Calculations on AuAlSe2 (P2/c) with DFT (r2SCAN) yield a directionally averaged hole effective mass (harmonic mean) of 0.434 m_e and a highest Γ-point phonon frequency of the simulation cell of 375.0 cm-1.